{"compound": "FeCoB2", "space_group": "P21/m", "method": "MACE-MPA-0 (machine-learned potential)", "remark": "without LO-TO splitting", "highest phonon wavenumber at q = 0 (without LO–TO splitting) [cm^-1]": 703}
{"compound": "tetragonal IrNi2", "space_group": "I4/mcm, tetragonal", "method": "DFT-LDA", "magnetization M [Bohr magnetons per atom]": 0.28}
{"compound": "monoclinic LiSiVO5", "space_group": "P21/m, monoclinic", "method": "PBE+U", "lattice parameter along the a axis [Å]": 4.723, "length of lattice vector b [Å]": 6.266, "c lattice constant [Å]": 6.404, "cell angle beta (conventional cell) [deg]": 93.70}
{"compound": "orthorhombic Hf3SiO8", "space_group": "Immm, orthorhombic", "system": "under biaxial strain of -0.75% in the (100) plane", "method": "DFT (PBEsol)", "me* [m0]": 0.83}
{"compound": "monoclinic AgH4InO4", "space_group": "P2/m, monoclinic", "method": "SevenNet-l3i5+D3(BJ) (machine-learned potential)", "lowest optical phonon frequency at Γ (imaginary shown as negative) [cm^-1]": -190.7}
{"compound": "monoclinic Re4S2SeTe5", "space_group": "Pm, monoclinic", "method": "hybrid DFT (HSE06)", "calculated VBM–CBM gap [eV]": 0.00}
{"compound": "monoclinic PbCd3S2Se2", "space_group": "Cm, monoclinic", "system": "under biaxial strain of -2% in the (100) plane", "method": "DFT (PBEsol)", "lattice parameter along the a axis [Å]": 15.41, "length of lattice vector b [Å]": 4.167, "c lattice constant [Å]": 7.311, "mass per unit volume [g/cm3]": 5.748, "⟨dNN⟩ [Å]": 2.594, "minimum first-shell distance around Se [Å]": 2.597}
{"compound": "cubic ordered Al0.75Ga0.25As", "space_group": "P-43m, cubic", "system": "under biaxial strain of -1.5% in the (111) plane", "method": "MACE-MPA-0 (machine-learned potential)", "mean atomic volume [Å³ per atom]": 23.0}
{"compound": "hcp Lu", "system": "under biaxial strain of +3% in the (0001) plane", "method": "optB88-vdW", "DOS within ~0.2 eV of EF [states/eV per atom]": 1.613, "avg. Fermi velocity vF [10⁵ m/s]": 3.288, "total energy per atom referenced to zero strain [meV/atom]": 17.33, "average in-plane stress (σxx + σyy)/2 (tensile > 0) [GPa]": 3.169}
{"compound": "tetragonal Ta2NbWCo12", "space_group": "I4/mmm, tetragonal", "system": "under biaxial strain of +1.6% in the (001) plane", "method": "rev-vdW-DF2", "DOS within ~0.4 eV of EF [states/eV per atom]": 0.995}
{"compound": "InGaAl2O6", "space_group": "Cm", "method": "DFT (PBEsol)", "minimum first-shell distance around Ga [Å]": 1.950, "maximum distance from Ga to its first-shell neighbors [Å]": 2.105}
{"compound": "rhombohedral FeVN2", "space_group": "R-3m, rhombohedral", "method": "MACE-MPA-0 (machine-learned potential)", "remark": "doubtful: it relaxed to a cell whose proportions differ from the given one's by over 8%", "mean atomic volume [Å³ per atom]": 8.4}